First-principles data

In2SbF (space group P-6m2), at 2 GPa
functional: rev-vdW-DF2
remark: doubtful
D(E) averaged from about 0.2 eV below to about 0.2 eV above EF: 0.417 states/eV per atom

cubic tantalum monoarsenide (space group #225)
functional: optB88-vdW
D(E) averaged from about 0.2 eV below to about 0.2 eV above EF: 0.845 states/eV per atom
Voigt–Reuss–Hill shear modulus: 46.69 GPa
Young's modulus (Voigt–Reuss–Hill average): 127.0 GPa
structural energy difference relative to the I41md form: 534.7 meV per atom
isotropic Poisson ratio (VRH): 0.360

rhombohedral Co5Pd (space group #155), under uniaxial strain of -3% in the [1-100] direction
functional: DFT (PBEsol)
D(E) averaged from about 0.2 eV below to about 0.2 eV above EF: 0.886 states/eV per atom
spin polarization near EF: -67.51 %
largest local magnetic moment (spin contribution): 1.697 Bohr magnetons
axial stress under uniaxial loading (tensile positive): -9.553 GPa

tetragonal PtPdSi (space group #119)
functional: DFT (PBE)
D(E) averaged from about 0.2 eV below to about 0.2 eV above EF: 0.444 states/eV per atom
average band velocity magnitude at EF: 6.707 10⁵ m/s

orthorhombic Rh3Cu (space group #47), keeping the Pt3Cu lattice
functional: AM05
D(E) averaged from about 0.2 eV below to about 0.2 eV above EF: 1.461 states/eV per atom
average band velocity magnitude at EF: 2.577 10⁵ m/s

tetragonal LiMg (space group #123)
functional: revPBE
D(E) averaged from about 0.2 eV below to about 0.2 eV above EF: 0.415 states/eV per atom
direction-averaged Drude plasma frequency: 6.966 eV
intraband plasma energy for polarisation parallel to the basal plane: 6.988 eV
bare c-axis plasma frequency ωp,c: 6.922 eV
direction-averaged ρλ: 10.09 10⁻¹⁶ Ω m²
product of resistivity and electron mean free path in the ab plane: 10.04 10⁻¹⁶ Ω m²

PtBi2 (space group P31m)
functional: DFT (LDA)
D(E) averaged from about 0.2 eV below to about 0.2 eV above EF: 0.380 states/eV per atom

D022 titanium trialuminide, 4.5 GPa
functional: DFT (PBEsol)
D(E) averaged from about 0.2 eV below to about 0.2 eV above EF: 0.418 states/eV per atom
average band velocity magnitude at EF: 4.711 10⁵ m/s
direction-averaged Drude plasma frequency: 4.316 eV
intraband plasma energy for polarisation parallel to the basal plane: 4.437 eV
bare c-axis plasma frequency ωp,c: 4.064 eV
direction-averaged ρλ: 14.11 10⁻¹⁶ Ω m²